Hf in place of one Co atom in the top plane of the ferromagnetic Co(0001) surface
functional: BEEF-vdW on rescaled rev-vdW-DF2 geometries
remark: the same calculation in rev-vdW-DF2 missed its lab check on pure metals
substitution energy (Hf taken from solid Hf, Co returned to ferromagnetic solid Co): -0.52 eV
segregation energy (from the like site 4.0 Å deep, negative if this site is favored): -0.58 eV